Within r2SCAN molecular dynamics, a lattice B atom given an initial recoil energy in BN [F-43m] (bonded to 4 N, 184-atom cell at 0 K, kicked about 3° off [111], 3° from pointing at a bonded neighbour, on a line that passes 0.1 Å from the N atom 1.6 Å ahead, one trajectory after a recoil of 39.1 eV) is found to have a final number of boron vacancies (V_B) of 0.00, a final number of nitrogen vacancies (V_N) of 1, a residual misplaced atom count (interstitial, shifted or anti-site) of 2, a like-atom replacement count of 0.00 and a final PKA displacement of 0.1 Å.
Within RPBE//rev-vdW-DF2, SiHI2 adsorbed on Ni/Si-terminated NiSi(111) precovered with 7.8 Ni per nm² (1.16 nm² cell) (remark: the same calculation in rev-vdW-DF2 missed its lab check on clean surfaces; an adsorbate has partly split; an adsorbed state may be short-lived) is found to have a formation energy (gas-phase references: HI, SiH4, H2) of -2.82 eV.
Within GGA-PBEsol, substitutional Ta on the Au site at the 1/2⟨110⟩ 60° dislocation in Au [Fm-3m] (Burgers vector 1/2⟨110⟩, line along ⟨110⟩, glide plane (111), one defect per 8.7 Å of line) is found to have a shortest bond length of Ta at the dislocation core of 2.76 Å, a Löwdin atomic charge of Ta at the dislocation core of -0.15 e, a distance r from the core center, most stable site of 1.3 Å and an excess Voronoi volume of its most stable site in the clean dislocation core of -0.9 %.
The band of the rock of CH3 bonded to In (mixed with the motion of the slab's own bonds; 3 modes per cell) at the reacting site after the step O-SiMe3* + InMe3 → O-InMe2* + SiMe4 (earlier: SiMe3(NMe2) binds at O-H and loses NMe2 as HNMe2) on α-cristobalite SiO2(101) surface with 4.9 single silanol groups per nm² (1.6 nm² cell) was studied in rev-vdW-DF2 (remark: not checked against measurements; the product may have lower forms; less sure, as it couples to atoms that were held), where its IR intensity per cell with the field normal to the surface equals 53 km/mol.
Within r²SCAN, W self-diffusion along the Σ5 (001) twist grain boundary in bcc W (remark: this method missed its lab check) is found to have a V_W migration barrier along [310] of 0.80 eV, a V_W migration barrier along [-130] of 0.80 eV, a tungsten self-interstitial migration barrier, [310] direction of 0.47 eV and a tungsten self-interstitial migration barrier, [-130] direction of 0.47 eV.
Ag/Cu(110) (single adatom, 1.5% biaxial tensile strain) was studied in transition-state theory on PBEsol with r2SCAN+rVV10's prefactor (remark: not checked against measurements; the prefactor is assumed, and may be tenfold off), where its rate per path of the adatom exchange mechanism with a surface-layer atom at 25 °C equals 11000 s⁻¹, its rate per path of the adatom exchange mechanism with a surface-layer atom at 100 °C equals 470000 s⁻¹, its rate per path of the adatom exchange mechanism with a surface-layer atom at 250 °C equals 3.5e+07 s⁻¹ and its rate per path of the adatom exchange mechanism with a surface-layer atom at 400 °C equals 3.8e+08 s⁻¹.
the reaction Ru(Me-amd)2* + O* → Ru(CH3NC(CH3)NCH2)(Me-amd)* + OH* on Ru(10-15) (Me-amd: N,N'-dimethylacetamidinate) was studied in rev-vdW-DF2 (remark: this method missed its lab check; the barrier may be far too high, as the path may not begin at the reactant's lowest pose), where its activation energy relative to the separately adsorbed reactants equals 1.76 eV.
Within HISS, an N dangling bond (backed by two Si) near the interface of Si3N4 on the polar faces of GaN (5.3 Å into the amorphous Si3N4 from interface 1, the Ga face, (0001), of GaN against Si3N4) (remark: one site in one model; the same calculation in HSE06 missed its lab check) is found to have a +1/0 trap level above the GaN valence band edge of 2.17 eV and a 0/-1 trap level above the GaN valence band edge of 2.38 eV.
the reaction Si2H6* + F* → SiH3SiH2* + HF* on Si-terminated Mo3Si(110) precovered with 14.8 F per nm² (1.35 nm² cell) was studied in RPBE//rev-vdW-DF2 (remark: the surface itself rearranges; the layer rearranges into a lower form than its reference; it may split as it lands; the layer has a lower arrangement that the search missed; the barrier may be too high, as the path starts above the reactants' lowest state; the layer rearranges into a higher form than its reference, and a lower one may exist; may include a further rebuilding of the surface), where its activation energy relative to the separately adsorbed reactants equals 2.85 eV.
Within r2SCAN on HSE06 geometries, Cr_Ge in diamond-cubic Ge [Fd-3m] (at the measured lattice, charge -1, spin 3/2, about C3v symmetry, nucleus: Ge with 4 Ge at 2.43 to 2.46 Å, 3.96 Å from the atom with the most spin, mean of 3 alike) (remark: may be spin-contaminated; sensitive to the k-mesh) is found to have a spin density integrated over the atom's Voronoi cell of -0.001 electrons.
Within r2SCAN with HSE06 band edges, Ni_Ga in luzonite Ga3AlAs4 [P-43m] (an ordered alloy) (remark: less sure for a partly filled d or f shell; this method missed its lab check) is found to have a (0/−) thermodynamic transition level above the valence band edge of 0.56 eV and a (0/−) thermodynamic transition level below the conduction band edge of 1.11 eV.
Within RPBE on r2SCAN geometries, Sc_Al in Ru2Al3 [I4/mmm] (the lowest of the inequivalent sites) (remark: not checked against measurements) is found to have a defect formation energy of dissolved Sc, chemical potentials fixed by bulk Sc and bulk Al of 0.09 eV.